r²SCAN+rVV10 run on slab model of the orthorhombic Pca21 ZrO2 (101) surface (free-standing, 16 cation layers), polar c axis, bare surfaces, positive and negative faces defined by the polarization before relaxation (remark: not checked against measurements; the film left that phase as it relaxed, and what it became depends on the search) finished: interlayer separation Δz between cation planes 1 and 2 (plane 1 at the positive polar surface) = 1.500 Å, interlayer separation Δz between cation planes 2 and 3 (plane 1 at the positive polar surface) = 2.050 Å, interlayer separation Δz between cation planes 3 and 4 (plane 1 at the positive polar surface) = 1.760 Å, interlayer separation Δz between cation planes 4 and 5 (plane 1 at the positive polar surface) = 1.837 Å, interlayer separation Δz between cation planes 5 and 6 (plane 1 at the positive polar surface) = 1.809 Å, interlayer separation Δz between cation planes 6 and 7 (plane 1 at the positive polar surface) = 1.815 Å
r²SCAN+rVV10 run on slab model of the orthorhombic Pbcn HfO2 (111) surface (free-standing, 5 cation layers), HF adsorbed on both surfaces at 1 per 48 Å² each, indexed to lattice parameters 4.9, 5.7 and 5.2 Å (remark: not checked against measurements) finished: cation interlayer distance d_1,2, counted from the surface and averaged over the two sides of the slab = 3.024 Å, cation interlayer distance d_2,3, counted from the surface and averaged over the two sides of the slab = 3.030 Å
r²SCAN+rVV10 run on a free-standing (110) film of 10 cation layers cut from polar orthorhombic (Pca21) Hf0.5Zr0.5O2, polar axis c, Hf and Zr in alternate planes, bare (remark: not checked against measurements) finished: cation interlayer distance d_1,2, counted from the surface and averaged over the two sides of the slab = 1.301 Å, cation interlayer distance d_2,3, counted from the surface and averaged over the two sides of the slab = 2.218 Å, cation interlayer distance d_3,4, counted from the surface and averaged over the two sides of the slab = 1.498 Å, cation interlayer distance d_4,5, counted from the surface and averaged over the two sides of the slab = 2.101 Å, cation interlayer distance d_5,6, counted from the surface and averaged over the two sides of the slab = 1.542 Å